An O atom (bonded to 2 In and 2 Zn; 3.53 Å from the defect) at an O vacancy (charge 0; the missing O was bonded to 2 In, 1 Ga and 1 Zn; nearest metals Ga at 1.4 Å, In at 2.0 Å, Zn at 2.5 Å, In at 2.7 Å and Zn at 3.2 Å) in a-InGaZnO$_{4}$ was studied in r²SCAN (remark: not checked against measurements; a learned potential made the glass; with the core hole its sign may differ), where its O 1s binding energy shift without final-state effects, relative to the O average in the defect-free film equals -0.27 eV and its initial-state chemical shift of the O 1s XPS binding energy from the same atom's defect-free value equals -0.03 eV.

An O atom (bonded to 1 In and 2 Ga; 3.35 Å from the defect) at interstitial H (charge +1; as a hydroxyl; nearest metals Ga at 2.3 Å, Zn at 2.6 Å, Ga at 2.9 Å, In at 3.1 Å and Ga at 3.2 Å) in amorphous In-Ga-Zn oxide (In:Ga:Zn = 2:2:1) was studied in r²SCAN (remark: not checked against measurements; a learned potential made the glass; includes a lasting rearrangement of the glass; without the cell's charged background, about 0.2 eV higher per unit of positive charge; with the core hole its sign may differ), where its O 1s binding energy shift without final-state effects, relative to the O average in the defect-free film equals 0.12 eV and its initial-state chemical shift of the O 1s XPS binding energy from the same atom's defect-free value equals 0.24 eV.

Within r²SCAN, an O atom (bonded to 2 In and 1 Ga; 3.58 Å from the defect) at an O vacancy holding one H (charge +1; as H on metal; the missing O was bonded to 2 In and 1 Ga; nearest metals In at 2.1 Å, In at 2.1 Å, Ga at 2.8 Å, Zn at 3.7 Å and Ga at 3.9 Å) in a-In–Ga–Zn–O with cation ratio In:Ga:Zn = 2:1:1 (remark: not checked against measurements; a learned potential made the glass; includes a lasting rearrangement of the glass; without the cell's charged background, about 0.2 eV higher per unit of positive charge; with the core hole its sign may differ) is found to have an O 1s binding energy shift without final-state effects, relative to the O average in the defect-free film of -0.09 eV and an initial-state chemical shift of the O 1s XPS binding energy from the same atom's defect-free value of 0.02 eV.

Within r²SCAN, an O atom (neighbours In at 2.03 Å (which has 5 O), In at 2.03 Å (3 O), In at 2.12 Å (5 O); 2.92 Å from the defect) at an O vacancy holding one H (charge +1; as H on metal; the missing O was bonded to 1 In and 2 Zn; nearest metals In at 1.8 Å, Zn at 2.1 Å, Zn at 2.7 Å, In at 3.6 Å and In at 3.6 Å) in amorphous indium-zinc oxide (5:1 In:Zn) (remark: not checked against measurements; a learned potential made the glass; without the cell's charged background, about 0.2 eV higher per unit of positive charge; with the core hole its sign may differ) is found to have an O 1s binding energy shift without final-state effects, relative to the O average in the defect-free film of 0.34 eV and an initial-state chemical shift of the O 1s XPS binding energy from the same atom's defect-free value of 0.57 eV.

Within r²SCAN, an O atom (bonded to 1 Ga and 3 Zn; 3.27 Å from the defect) at an O vacancy holding two H (charge 0; as two H on metals; the missing O was bonded to 2 Ga and 1 Zn; nearest metals Ga at 1.7 Å, Zn at 1.9 Å, Ga at 2.9 Å, Zn at 3.4 Å and Zn at 3.6 Å) in amorphous gallium-zinc oxide (1:5 Ga:Zn) (remark: not checked against measurements; a learned potential made the glass; includes a lasting rearrangement of the glass; with the core hole its sign may differ) is found to have an O 1s binding energy shift without final-state effects, relative to the O average in the defect-free film of 0.52 eV and an initial-state chemical shift of the O 1s XPS binding energy from the same atom's defect-free value of 0.07 eV.

An O atom (bonded to 2 In and 1 Ga; 2.59 Å from the defect) at interstitial H (charge -1; as a hydroxyl; nearest metals Zn at 2.6 Å, In at 2.7 Å, In at 2.7 Å, In at 2.8 Å and Zn at 3.0 Å) in amorphous In-Ga-Zn oxide (In:Ga:Zn = 2:1:2) was studied in r²SCAN (remark: not checked against measurements; a learned potential made the glass; metals trap two of the electrons, and in HSE06 such forms are almost never as stable as charge +1; includes a lasting rearrangement of the glass; without the cell's charged background, about 0.2 eV higher per unit of positive charge; with the core hole its sign may differ), where its O 1s binding energy shift without final-state effects, relative to the O average in the defect-free film equals -0.24 eV and its initial-state chemical shift of the O 1s XPS binding energy from the same atom's defect-free value equals -0.28 eV.

Within r²SCAN, an O atom (bonded to 1 Ga and 3 Zn; 3.83 Å from the defect) at interstitial H (charge +1; as a hydroxyl; nearest metals Ga at 2.5 Å, Zn at 2.5 Å, Zn at 2.5 Å, Zn at 2.6 Å and Zn at 2.9 Å) in a-In–Ga–Zn–O with cation ratio In:Ga:Zn = 1:1:4 (remark: not checked against measurements; a learned potential made the glass; without the cell's charged background, about 0.2 eV higher per unit of positive charge; with the core hole its sign may differ) is found to have an O 1s binding energy shift without final-state effects, relative to the O average in the defect-free film of 0.31 eV and an initial-state chemical shift of the O 1s XPS binding energy from the same atom's defect-free value of 0.08 eV.

Within r²SCAN, an O atom (bonded to 3 Ga; 3.90 Å from the defect) at an O vacancy (charge +2; the missing O was bonded to 4 Ga; nearest metals Ga at 1.9 Å, Ga at 2.1 Å, Ga at 2.2 Å, Ga at 2.4 Å and Ga at 3.6 Å) in amorphous gallium-zinc oxide (5:1 Ga:Zn) (remark: not checked against measurements; a learned potential made the glass; without the cell's charged background, about 0.2 eV higher per unit of positive charge; with the core hole its sign may differ) is found to have an O 1s binding energy shift without final-state effects, relative to the O average in the defect-free film of 0.83 eV and an initial-state chemical shift of the O 1s XPS binding energy from the same atom's defect-free value of 0.48 eV.

An O atom (bonded to 2 In and 2 Zn; 2.83 Å from the defect) at interstitial H (charge +1; as a hydroxyl; nearest metals Zn at 2.4 Å, Zn at 2.5 Å, Zn at 2.6 Å, Zn at 2.6 Å and Zn at 2.7 Å) in amorphous In-Zn oxide (In:Zn = 1:5) was studied in r²SCAN (remark: not checked against measurements; a learned potential made the glass; includes a lasting rearrangement of the glass; without the cell's charged background, about 0.2 eV higher per unit of positive charge; with the core hole its sign may differ), where its O 1s binding energy shift without final-state effects, relative to the O average in the defect-free film equals -0.01 eV and its initial-state chemical shift of the O 1s XPS binding energy from the same atom's defect-free value equals 0.09 eV.

Within r²SCAN, an O atom (of a hydroxyl; neighbours In at 2.23 Å (which has 6 O), Zn at 2.29 Å (4 O), In at 2.34 Å (6 O); H at 0.981 Å; 0.98 Å from the defect) at interstitial H (charge -1; as a hydroxyl; nearest metals In at 2.6 Å, In at 2.7 Å, In at 2.7 Å, Zn at 2.8 Å and Ga at 2.9 Å) in a-In–Ga–Zn–O with cation ratio In:Ga:Zn = 5:1:6 (remark: not checked against measurements; a learned potential made the glass; metals trap two of the electrons, and in HSE06 such forms are almost never as stable as charge +1; includes a lasting rearrangement of the glass; without the cell's charged background, about 0.2 eV higher per unit of positive charge; with the core hole its sign may differ) is found to have an O 1s binding energy shift without final-state effects, relative to the O average in the defect-free film of 0.75 eV and an initial-state chemical shift of the O 1s XPS binding energy from the same atom's defect-free value of 1.44 eV.

Within r²SCAN, an O atom (of a hydroxyl; neighbours Ga at 1.89 Å (which has 4 O), Ga at 1.89 Å (4 O); H at 1.048 Å; 1.05 Å from the defect) at interstitial H (charge +1; as a hydroxyl; nearest metals Ga at 2.2 Å, Ga at 2.3 Å, Ga at 2.6 Å, Ga at 2.8 Å and Ga at 3.4 Å) in amorphous gallium-zinc oxide (2:1 Ga:Zn) (remark: not checked against measurements; a learned potential made the glass; without the cell's charged background, about 0.2 eV higher per unit of positive charge; with the core hole its sign may differ) is found to have an O 1s binding energy shift without final-state effects, relative to the O average in the defect-free film of 0.47 eV and an initial-state chemical shift of the O 1s XPS binding energy from the same atom's defect-free value of 1.02 eV.

Within r²SCAN, an O atom (neighbours Ga at 1.86 Å (which has 4 O), Ga at 1.98 Å (4 O), Zn at 2.06 Å (4 O), Zn at 2.08 Å (4 O); 3.01 Å from the defect) at an O vacancy (charge 0; the missing O was bonded to 2 Ga and 1 Zn; nearest metals Ga at 1.3 Å, Ga at 1.7 Å, Zn at 2.3 Å, Ga at 3.1 Å and Zn at 3.1 Å) in a-In–Ga–Zn–O with cation ratio In:Ga:Zn = 1:3:6 (remark: not checked against measurements; a learned potential made the glass; with the core hole its sign may differ) is found to have an O 1s binding energy shift without final-state effects, relative to the O average in the defect-free film of 1.22 eV and an initial-state chemical shift of the O 1s XPS binding energy from the same atom's defect-free value of 0.29 eV.